| formula | space group | theory | remark | result |
|---|---|---|---|---|
| Sr2Ir2Si5Ge | Amm2 | r²SCAN | - | ρ 6.910 g/cm^3; average nearest-neighbor distance 2.555 Å; unit cell dimension a 6.099 Å; cell parameter along the b axis 6.069 Å; cell parameter along the c axis 10.03 Å; average nearest-neighbor distance for germanium atoms 2.476 Å |
| Ni₂SnSeS₂ | C2/m | GGA-PBEsol | - | ρ 6.158 g/cm^3; average nearest-neighbor distance 2.319 Å; unit cell dimension a 12.10 Å; cell parameter along the b axis 6.708 Å; cell parameter along the c axis 5.040 Å; conventional-cell β 91.63 deg |
| Ir₂Ru₃Sc₆ | Immm | r²SCAN | - | ρ 8.159 g/cm^3; average nearest-neighbor distance 2.739 Å; unit cell dimension a 4.544 Å; cell parameter along the b axis 6.328 Å; cell parameter along the c axis 13.55 Å; mean bond length at the Ir site for 8-fold coordination 2.770 Å |
| Ti2Al3Pt3 | Pmmn | r²SCAN | - | ρ 10.37 g/cm^3; average nearest-neighbor distance 2.641 Å; unit cell dimension a 3.912 Å; cell parameter along the b axis 8.012 Å; cell parameter along the c axis 7.787 Å; mean bond length at the Ti site for 12-fold coordination 2.788 Å |
| Sr₆Te₃S₂Se | C2 | HSE | - | ρ 4.405 g/cm^3; average nearest-neighbor distance 3.100 Å; unit cell dimension a 7.879 Å; cell parameter along the b axis 13.63 Å; cell parameter along the c axis 7.811 Å; conventional-cell β 109.0 deg |
| Pb₃SnCa₂Sr₂Te₈ | C2/m | HSE | - | ρ 6.014 g/cm^3; average nearest-neighbor distance 3.239 Å; unit cell dimension a 15.97 Å; cell parameter along the b axis 9.214 Å; cell parameter along the c axis 9.256 Å; conventional-cell β 125.1 deg |
| NiCoMo₂Ge₂ | Pmc2₁ | r²SCAN | - | ρ 9.433 g/cm^3; average nearest-neighbor distance 2.409 Å; unit cell dimension a 3.629 Å; cell parameter along the b axis 7.146 Å; cell parameter along the c axis 6.174 Å; mean bond length at the Co site for 4-fold coordination 2.321 Å |
| Ge₅C₃ | I-42m | r²SCAN | - | ρ 5.808 g/cm^3; average nearest-neighbor distance 2.056 Å; unit cell dimension a 4.866 Å; cell parameter along the c axis 9.639 Å; mean bond length at the Ge site for 3-fold coordination 2.094 Å |
| HfZrVTe4Se2 | P1 | r²SCAN+D3(BJ) | - | ρ 6.673 g/cm^3; average nearest-neighbor distance 2.684 Å; unit cell dimension a 6.564 Å; cell parameter along the b axis 6.616 Å; cell parameter along the c axis 7.518 Å; mean bond length at the Te site for 3-fold coordination 2.840 Å |
| Ta₃TiZrSi₄ | P2₁ | r²SCAN | - | ρ 9.123 g/cm^3; average nearest-neighbor distance 2.539 Å; unit cell dimension a 6.628 Å; cell parameter along the b axis 6.800 Å; cell parameter along the c axis 6.793 Å; conventional-cell β 109.2 deg |
| AgVTiZr₃ | I4/mmm | GGA-PBEsol | doubtful | ρ 7.060 g/cm^3; average nearest-neighbor distance 2.888 Å; unit cell dimension a 4.574 Å; cell parameter along the c axis 21.60 Å; mean bond length at the Ti site for 12-fold coordination 2.993 Å; mean bond length at the V site for 12-fold coordination 2.993 Å |
| Nb₃Ta₂Te₄ | Cm | GGA-PBEsol | - | ρ 10.03 g/cm^3; average nearest-neighbor distance 2.777 Å; unit cell dimension a 14.48 Å; cell parameter along the b axis 3.635 Å; cell parameter along the c axis 10.24 Å; conventional-cell β 135.0 deg |
| AlCrMgO₄ | Imma | GGA-PBEsol | - | ρ 4.037 g/cm^3; average nearest-neighbor distance 1.915 Å; unit cell dimension a 5.688 Å; cell parameter along the b axis 5.698 Å; cell parameter along the c axis 8.493 Å; mean bond length at the Cr site for 4-fold coordination 1.902 Å |
| LuLaB₄C₄ | P4/m | r²SCAN | - | ρ 6.273 g/cm^3; average nearest-neighbor distance 1.769 Å; unit cell dimension a 5.363 Å; cell parameter along the c axis 3.729 Å; mean bond length at the Lu site for 16-fold coordination 2.753 Å; mean bond length at the La site for 16-fold coordination 2.783 Å |
| SnGe₂C₄Si | I-4 | HSE | - | ρ 5.731 g/cm^3; average nearest-neighbor distance 1.954 Å; unit cell dimension a 4.623 Å; cell parameter along the c axis 9.224 Å; mean bond length at the Ge site for 4-fold coordination 1.988 Å; mean bond length at the C site for 4-fold coordination 2.004 Å |
| Cu₂LiNaRb₂As₂ | Pm | GGA-PBEsol | - | ρ 3.770 g/cm^3; average nearest-neighbor distance 2.730 Å; unit cell dimension a 6.256 Å; cell parameter along the b axis 5.142 Å; cell parameter along the c axis 6.591 Å; conventional-cell β 97.04 deg |